formula	case	functional	remark	mean Born dynamical charge of zirconium in the a direction [e]	avg. Zr Born effective charge (BEC, bb component) [e]	mean Born effective charge Z*cc of Zr [e]	mean Born dynamical charge of oxygen in the a direction [e]	avg. O Born effective charge (BEC, bb component) [e]	mean Born effective charge Z*cc of O [e]
BaZrO3 (perovskite, 8 f.u. cell, 6 Sn in place of Zr)	one stress-free SQS supercell, P4/mmm symmetry, apc ≤ bpc ≤ cpc	PBEsol on r²SCAN+rVV10 geometries	not checked against measurements	5.75	5.75	6.18	-2.52	-2.52	-2.56